First-principles data

Crystal, Space group, Case, Functional, Interatomic distance of the most elongated Ga-N neighbor pair at 0% strain in tension [angstrom], Interatomic distance of the most elongated Ga-N neighbor pair at 1% strain in tension [angstrom], Interatomic distance of the most elongated Ga-N neighbor pair at 2.5% strain in tension [angstrom], Interatomic distance of the most elongated Ga-N neighbor pair at 3.8% strain in tension [angstrom], Interatomic distance of the most elongated Ga-N neighbor pair at 4.4% strain in tension [angstrom], Interatomic distance of the most elongated Ga-N neighbor pair at 5% strain in tension [angstrom]
GaAs, No. 216, "ordered alloy with N substituting for 1 of 8 As atoms, neutral Ga8As7N supercell, space group F-43m, uniaxial tension along [111], all other stress components relaxed", r²SCAN, 2.120, 2.139, 2.168, 2.204, 2.227, 2.237